Simulation summary

r2SCAN-L predicts that P-site Se (6-fold site) in hexagonal Mo2P3 (space group P-6m2, hexagonal) (1/21 substitution) (remark: doubtful: it includes the strain energy of another functional's geometry) has a substitution energy of 1.6 eV.
HSEsol gives monoclinic Cs4IrO4 (space group C2/m, monoclinic) a magnetic moment of 0.3 μB per atom.
LDA gives the (110) surface of NiAl5 (space group P4/mmm) (9.9 Å film) (remark: doubtful: it includes the strain energy of another functional's geometry) a surface energy γ of 1.3 J m⁻².
HSE06 gives Ga-site In (4-fold site) in tetragonal ordered CaIr2Ga1.5Al0.5 (space group P-4m2, tetragonal) (1/12 substitution) a mean density of states in a window of roughly ±0.4 eV centred on EF of 0.305 states/eV per atom.
optB88-vdW predicts that orthorhombic ordered Ta0.5Nb0.5NiPt (space group Pmm2, orthorhombic) (remark: doubtful: it includes the strain energy of another functional's geometry) has an enthalpy of formation of -0.5 eV/atom.
HSE06 gives the (11-20) surface of ZrAuGa (space group P63mc) (8.7 Å film) (remark: doubtful: it includes the strain energy of another functional's geometry) a surface energy γ of 1.9 J m⁻².
SOGGA gives an isolated sheet of ordered MoS0.5Te1.5 (remark: doubtful) an ionization potential (IP) of 5.2 eV.
r2SCAN predicts that a neutral Y antisite on the Sn site (site 2 of 2) in tetragonal Y8Sn5Bi (space group I-4, tetragonal) (28 atoms/cell) has a mean density of states in a window of roughly ±0.4 eV centred on EF of 0.706 states/eV per atom.